Crystal  System  Theory  Remark  Energy change on moving the solute from a substitutional site in bulk Ru to the most stable segregation site [eV]
Zn impurity at the (112̄1) symmetric tilt boundary with [11̄00] tilt axis in hexagonal close-packed Ru  one solute atom per 0.84 nm²  r2SCAN  this method missed its lab check  -0.61